Calculated properties

* trimethylsilylated α-cristobalite SiO2(101) (2.4 OSiMe3/nm², 2.4 OH/nm²), band of the antisymmetric C-H stretch of CH3 bonded to Si (6 modes per cell) at the reacting site before the step O-H* + HfCl4 → O-HfCl3* + HCl, 1.6 nm² cell: r2SCAN+rVV10 (remark: not checked against measurements; one of several forms of this termination) infrared intensity (per cell, field normal to the surface) 10 km/mol
* uncovered (110) face of molybdenum, band of the Ti-Cl stretch of Cl bonded to Mo and Ti (one mode per cell) at the reacting site after the step TiCl3* → TiCl2* + Cl* (earlier: TiCl4 dissociates at its bond to Cl), 1.1 nm² cell: r2SCAN+rVV10 (remark: not checked against measurements; the product may have lower forms) infrared intensity (per cell, field normal to the surface) 1.9 km/mol
* AlN(10-10) with all Al on-top sites singly occupied by OH and all N on-top sites by H, band of the bend of OH bonded to Al and Hf (the higher in wavenumber of 2 such; one mode per cell) at the reacting site after the step O-H* + Hf(NMe2)4 → O-Hf(NMe2)3* + HNMe2, 0.9 nm² cell: r2SCAN+rVV10 (remark: not checked against measurements; noisy force constants; the product may have lower forms) infrared intensity (per cell, field normal to the surface) 44 km/mol
* Ru(0001) + 1/4 ML O (hcp hollows, 2×2), band of the rock of CH3 bonded to Si (the highest in wavenumber of 3 such; 3 modes per cell) at the reacting site after the step SiMe3(NMe2) → SiMe3* + NMe2*, 1.0 nm² cell: r2SCAN+rVV10 (remark: not checked against measurements; the product may have lower forms) infrared intensity (per cell, field normal to the surface) 110 km/mol
* hydroxylated α-Al2O3(0001) surface with 15.3 bridging OH groups per nm², band of the antisymmetric Hf-O stretch of O bonded to two Al and Hf (mixed with the skeletal bend at Al bonded to six O; the higher in wavenumber of 2 such; one mode per cell) at the reacting site after the step O-H* + (O)2HfCl2* → (O)3HfCl* + HCl (earlier: HfCl4 binds at O-H and loses Cl as HCl, then the grafted group loses Cl as HCl to another O-H), 1.4 nm² cell: r2SCAN+rVV10 (remark: not checked against measurements; the product may have lower forms; less sure, as it couples to atoms that were held) infrared intensity (per cell, field normal to the surface) 16 km/mol
* otherwise clean Si(111)-2×2 with adatoms, band of the Si-Cl stretch of Cl bonded to Si (mixed with the motion of the slab's own bonds; one mode per cell) at the reacting site before the step Cl* + H* → HCl(g) (at an adatom and the nearest rest atom (Si-Cl and Ge-H)), 1.5 nm² cell: rev-vdW-DF2 (remark: not checked against measurements) infrared intensity (per cell, field normal to the surface) 79 km/mol
* a-InGaZnO4 (6.9 OH/nm²), band of the Ga-O stretch of OH bonded to Ga (one mode per cell) at the reacting site before the step O-H* + SiH3(NiPr2) → O-SiH3* + HNiPr2, 1.2 nm² cell: rev-vdW-DF2 (remark: not checked against measurements; one small patch, and a learned potential made the glass) infrared intensity (per cell, field normal to the surface) 21 km/mol
* hydroxylated (0001) surface of hexagonal La2O3 with 10.0 OH groups per square nanometer, band of the bend of OH bonded to three La (mixed with the bend of OH bonded to two La; the 2nd highest in wavenumber of 3 such; 2 modes per cell) at the reacting site before the step O-H* + MoO2Cl2 → O-MoO2Cl* + HCl, 1.2 nm² cell: DFT (PBEsol) (remark: not checked against measurements; one of several forms of this termination; rough, from few k-points) infrared intensity (per cell, summed over both in-plane directions) 220 km/mol
* β-Si3N4(0001) with 6.0 NH2/nm² and 6.0 NH/nm², band of the Si-N stretch of NH2 bonded to Hf and Si (4 modes per cell) at the reacting site after the step N-HfCl3* + N2H4 → N-HfCl2(NHNH2)* + HCl (earlier: HfCl4 binds at N-H and loses Cl as HCl), 1.5 nm² cell: DFT (PBEsol) (remark: not checked against measurements; the product may have lower forms; rough, from few k-points) infrared intensity (per cell, summed over both in-plane directions) 1000 km/mol
* clean (-111) surface of HfO2 in the monoclinic phase, band of the Si-Cl stretch of Cl bonded to Hf and Si (mixed with the symmetric Si-Cl stretch of Cl bonded to Si; skeletal bend at Si bonded to three Cl and O; one mode per cell) at the reacting site after the step SiCl4 → SiCl3* + Cl*, 1.3 nm² cell: rev-vdW-DF2 (remark: not checked against measurements; the product may have lower forms) infrared intensity (per cell, field normal to the surface) 0.3 km/mol
* uncovered (110) face of tantalum, band of the bend of CH bonded to two C and two Ta (mixed with the C-C stretch of CH bonded to two C and Ta; the highest in wavenumber of 9 such; one mode per cell) at the reacting site after the step RuCp2 → Ru(C5H5)* + C5H5*, 1.2 nm² cell: rev-vdW-DF2 (remark: not checked against measurements; the product may have lower forms) infrared intensity (per cell, field normal to the surface) 0.0 km/mol
* Ir(111), with a quarter layer of O in fcc hollows (2×2), band of the symmetric Ru-C stretch of CH bonded to two C and Ru (one mode per cell) at the reacting site after the step RuCp2 → C10H9Ru* + H* (RuCp2 dissociates at a C-H bond of a ring), 1.0 nm² cell: DFT (PBEsol) (remark: not checked against measurements; the product may have lower forms) infrared intensity (per cell, field normal to the surface) 0.0 km/mol
* Ge(100)-(2×1), with one H on each dimer atom, band of the bend of GeH bonded to three Ge (4 modes per cell) at the reacting site after the step Ge-H* + MoO2Cl2 → Ge-MoO2Cl* + HCl, 1.3 nm² cell: r2SCAN+rVV10 (remark: not checked against measurements; the product may have lower forms) infrared intensity (per cell, field normal to the surface) 0.7 km/mol
* pristine β-Ga2O3(010), band of the symmetric N-C stretch of CH3 bonded to N (one mode per cell) at the reacting site after the step SiMe3(NMe2) → SiMe3* + NMe2*, 1.4 nm² cell: rev-vdW-DF2 (remark: not checked against measurements; the product may have lower forms) infrared intensity (per cell, field normal to the surface) 33 km/mol
* uncovered (110) face of tungsten, band of the antisymmetric deformation of CH3 bonded to N (the lower in wavenumber of 2 such; 2 modes per cell) at the reacting site after the step SiMe3(NMe2) → SiMe3* + NMe2*, 1.1 nm² cell: rev-vdW-DF2 (remark: not checked against measurements; the product may have lower forms) infrared intensity (per cell, field normal to the surface) 0.0 km/mol
* hydroxylated MgO(111), with 13.1 bridging OH per nm², band of the O-H stretch of hydrogen-bonded OH bonded to three Mg (the higher in wavenumber of 2 such; one mode per cell) at the reacting site after the step O-H* + Hf(NMe2)4 → O-Hf(NMe2)3* + HNMe2, 0.9 nm² cell: rev-vdW-DF2 (remark: not checked against measurements; the product may have lower forms) infrared intensity (per cell, field normal to the surface) 100 km/mol